Simulation summary

Q: What does PET-OMat-S (machine-learned potential) give for Pb₂CoZnS₄ in P4/mmm (at 2 GPa)?
A: The V/N is 24.4 Å³ per atom.

Q: What does SevenNet-0 (machine-learned potential) give for ThSbSe in P4/nmm?
A: The V/N is 27.0 Å³ per atom.

Task: estimate the GGA-PBEsol result for W₄CrN₅ in I4/m (at 3 GPa).
Answer: V/N 9.8 Å³ per atom

Task: estimate the GFN1-xTB (tight binding) result for ordered Sn₀.₂Si₀.₈C in R3m (+2% biaxial strain in the (10-10) plane).
Answer: V/N 12.0 Å³ per atom